Simulation summary

compound	space group	system	method	a-axis lattice constant [Å]	c [Å]	⟨d⟩ from the doped site to its 8 NNs [Å]	volume change per atom [%]
V5Si3	P63/mcm, #193	Cr at the vanadium position (Cr_V) (8-fold site), 1 in 20	DFT (r2SCAN)	7.073	4.784	2.427	-0.654